Calculated properties

Al (Fm-3m) (under uniaxial tension along [111], all other stress components relaxed) was studied in DFT-r2SCAN, where its distance between the Al-Al neighbours that the load stretches most (at 0% tensile strain) equals 2.820 Å, its distance between the Al-Al neighbours that the load stretches most (at 1% tensile strain) equals 2.836 Å, its distance between the Al-Al neighbours that the load stretches most (at 2.5% tensile strain) equals 2.861 Å, its distance between the Al-Al neighbours that the load stretches most (at 5% tensile strain) equals 2.904 Å, its distance between the Al-Al neighbours that the load stretches most (at 7.5% tensile strain) equals 2.948 Å and its distance between the Al-Al neighbours that the load stretches most (at 10% tensile strain) equals 2.994 Å.
Within r2SCAN + T-matrix and Boltzmann transport, a Mg atom occupying an In lattice site (MgIn) in InAs (defect charge -1, concentration 1e20 cm⁻³, carrier-phonon scattering not included) (remark: this method missed its lab check on dopants that give free carriers; the change in the bonds probably reaches beyond the atoms calculated; the host's gap nearly or wholly closes in this functional) is found to have a lattice thermal conductivity at 300 K (with only the defect's mass change) of 19.3 W/(m K).
Within r2SCAN with HSE06 band edges, Ta on Si's site in GeSi3 (P-4m2) (an ordered alloy, on the 2g site with 2 Si + 2 Ge neighbours at a mean 2.38 Å, with the pure elements as reservoirs) (remark: not checked against measurements) is found to have a formation energy with Fermi level in mid gap of 3.32 eV and a most stable charge with Fermi level in mid gap of 0.00 e.
I-precovered Ru(0001) (4.9 I per nm²) with adsorbed CO (1.02 nm² of surface per periodic cell) was studied in rev-vdW-DF2, where its shortest bond from adsorbate C to surface Ru equals 1.88 Å and its C-O bond length within the adsorbate equals 1.16 Å.
Within ωB97M-V//ωB97X-D3(BJ), the gas-phase dissociative ionization e⁻ + Fe(OH)(Me-amd) → Fe(Me-amd) + OH⁺ + 2 e⁻ (Me-amd: N,N'-dimethylacetamidinato) (remark: not checked against measurements; a ground state's spin is unsure) is found to have a thermochemical threshold energy at 0 K of 17.81 eV.
Within r2SCAN with HSE06 band edges, an As atom occupying an O lattice site (AsO) in normal spinel MgAl2O4 (remark: such peaks were too low in GaN; this method missed its lab check on levels) is found to have an emission peak if radiative (hole capture at charge -1) of 3.17 eV.
Within DFT (LDA), wurtzite-type Al0.67Sc0.33N with lanthanum substituted on 8.33% of the cation sites ((0001) growth plane, -3% biaxial strain, one quasi-random Al28Sc16La4N48 simulation cell, free of domain walls) (remark: the same calculation in r2SCAN+rVV10 missed its lab check) is found to have a piezoelectric constant d33,f of a clamped film (along its normal) of 7.96 pm/V.
Within scalar-relativistic r2SCAN, an isolated neutral Al–Cr atom pair (lowest electronic state found, head-on collision, vs. center-of-mass energy) (remark: not checked against measurements) is found to have a distance of closest approach (at 1000 eV) of 0.4326 Å and a distance of closest approach (at 3000 eV) of 0.2831 Å.